Calculated properties

Calculations on Ag3Sb [Pmm2] with PBE+D3(BJ) (remark: doubtful: it includes the strain energy of another functional's geometry) yield an energy difference ΔE with respect to the Pmmn phase of 59.09 meV/atom.
With SevenNet-0 (machine-learned potential), we obtain for Ta2O5 [Cmmm] an energy difference ΔE with respect to the Pmmn phase of 0.030 meV/atom.